Calculated properties

Q: What does DEVSIM on a coarser mesh, from AMSET on HSE06's bands give for Pb$_{2}$Se$_{11}$ in P2$_{1}$, #4?
A: The ring-oscillator nFET on-current I$_{on}$ is 621 μA/μm and the I$_{on}$ of the ring oscillator's p-type transistor is 743 μA/μm.